Q: What does HSE06 ΔSCF give for a Zr atom (bonded to 6 O at 1.96 to 2.52 Å; 1.8 Å from the defect's centre; 2.3 Å into the amorphous Hf0.5Zr0.5O2 from the interface) at an O vacancy (charge +2; 2.7 Å into the amorphous Hf0.5Zr0.5O2 from the interface) in a stack of amorphous Hf0.5Zr0.5O2 on amorphous SiO2 (remark: atoms' shifts narrowly missed their lab check; one small model of the interface; includes a wider rearrangement of the stack; atoms move off their sites)?
A: The XPS binding-energy shift of Zr 3d from the same atom's defect-free value is 0.33 eV.

Task: estimate the rev-vdW-DF2//r2SCAN+rVV10 result for NH2 adsorbed on bare tetragonal SrTiO3(001), SrO-ended (coverage 0.83 per nm², intact) (remark: not checked against measurements; the real surface's reconstruction is left out).
Answer: electronic adsorption energy ΔE_ads, exothermic negative -0.83 eV

Task: estimate the r2SCAN ΔSCF on HSE06 geometries result for an Al atom (bonded to 1 F at 1.78 Å and 4 O at 1.79 to 2.04 Å; bonded to the added F; 2.8 Å into the amorphous Al2O3 from the interface) at a regular As-As bond with added F (charge -1; 0.2 Å into the In0.5Ga0.5As from the interface) in a stack of Al2O3 on the As-terminated (001) face of In0.5Ga0.5As (remark: atoms' shifts narrowly missed their lab check; one small model of the interface; the alloy is an ordered stand-in; the passivant doesn't stay bonded at the defect; the frozen core made Al's shifts 12% off in test molecules).
Answer: XPS binding-energy shift of Al 2p from the same atom's defect-free value -0.41 eV

Q: What does optB88-vdW//rev-vdW-DF2 give for the reaction Zn(C2H5)F* → ZnF* + C2H5* on Pt(111) (remark: the same calculation in rev-vdW-DF2 missed its lab check; the saddle is mainly another motion than the bond's breaking)?
A: The Ea from the adsorbed reactant is 0.19 eV and the ETS − E(gas-phase reactant) is -1.04 eV.

Task: estimate the r2SCAN+rVV10//rev-vdW-DF2 result for AlH2Cl adsorbed on Al-terminated D023-ZrAl3(110) (remark: the same calculation in rev-vdW-DF2 missed its lab check).
Answer: adsorbate binding energy (negative = attractive) -2.40 eV and energy of formation from Al(s), HCl(g) and H2(g) -2.50 eV

Q: What does B3LYP-D4/C-PCM with no outer waters give for [Ni(NH3)3(H2O)3]³⁺(aq) (octahedral, doublet)?
A: The O–H bond length for the most positively charged H is 0.975 angstrom, the zero-point energy is 518.9 kJ/mol and the CN_Ni is 6.

Q: What does harmonic transition-state theory on RPBE//rev-vdW-DF2 give for the reaction CH3CH(CH3)OH* → CH3CH(CH3)O* + H* on Ru(0001) precovered with 2.9 TMM per nm² (1.02 nm² cell, tmm: trimethylenemethane) (remark: may be too fast, as any rise to the separated fragments isn't counted; the reactant is unbound in this method, so this means little)?
A: The 200 °C forward rate constant, log10(k/s⁻¹) is -11.0, the 300 °C forward rate constant, log10(k/s⁻¹) is -7.2 and the 400 °C forward rate constant, log10(k/s⁻¹) is -4.5.

Q: What does PBE0-D3(BJ)/SMD//B3LYP-D4 give for the Ge–H bond of the Ge cluster Ge(GeH3)3–H oxidized by aqueous H2O2 in the presence of HF (3 further explicit waters, etchant at 1 mol/L, its parts already together, one-step oxidation) (remark: this method missed its lab check; the change with temperature is unreliable; B3LYP-D4 and ωB97M-V disagree, so the saddle may be misplaced; ωB97M-V's barriers for Ge and SiGe are far above those from measured etch rates)?
A: The log10(k_Eyring/s⁻¹) per bond at 80 °C with 1 mol/L pre-associated etchant is -4.6.

Task: estimate the PBE0-D3(BJ)/SMD//B3LYP-D4 result for the aqueous reaction H2O + Cd(OH)(SH)(H2O)2 → H2S + Cd(OH)2(H2O)2 (undissociated molecules at 1 mol/L in pure water, no explicit solvent) (remark: checked against only a few measurements).
Answer: Gibbs free energy of reaction at 25 °C 75.3 kJ/mol

Q: What does HSE06 give for Ru on Mg's site in MgZnSe2 (P-4m2) (an ordered alloy)?
A: The luminescence band width at room temperature for capture of a hole by the defect with charge -1 is 0.27 eV.

Q: What does r²SCAN give for interstitial Al diffusion in cubic Y2O3 (path: the lowest for long-range travel, charge +1) (remark: not checked against measurements)?
A: The migration barrier is 0.92 eV.

Task: estimate the transition-state theory on PBEsol result for a single Ag adatom at a close-packed step of V(110) (remark: the same calculation in r2SCAN+rVV10 missed its lab check on barriers).
Answer: terrace hopping rate per path at 25 °C 3.7e+08 s⁻¹, terrace hopping rate per path at 100 °C 1.9e+09 s⁻¹, terrace hopping rate per path at 250 °C 1.2e+10 s⁻¹ and terrace hopping rate per path at 400 °C 3.3e+10 s⁻¹